DFT results

Compound; Space group; Functional; E_f [eV per atom]
SmCuW2O8; P-1, no. 2; DFT-r2SCAN; -2.5
Tl3YPu2S6; C2/m, no. 12; r2SCAN+rVV10; -1.6
Ac6WO12; R-3, no. 148; DFT-r2SCAN; -3.4
Ta2Nb5Co6; R-3m, no. 166; DFT-r2SCAN; -0.1
Sc6P2Se3S; C2/m; DFT-r2SCAN; -1.9
ZrVB4; P6/mmm, no. 191; DFT-r2SCAN; -0.9
Cs2AgVBr6; Fm-3m; r2SCAN+U+rVV10; -1.4
CsKMnCl4; P21/m; r2SCAN+U+rVV10; -2.0
La2YGa2; C2/m; DFT-r2SCAN; -0.5
LiInNpCl6; P-31c, no. 163; r2SCAN+U; -1.8
Ca3Zn3Ga8; Immm, no. 71; DFT-r2SCAN; -0.4
EuZrF7; P21, no. 4; DFT-r2SCAN; -4.0
CoNi15Al4; P4/mmm, no. 123; DFT-r2SCAN; -0.3
CeYO2I2; P4mm; r2SCAN+rVV10; -3.0
C14H17N3O4; P-1; r2SCAN+rVV10; -0.3
Y2BiO5; P21/c, no. 14; DFT-r2SCAN; -2.8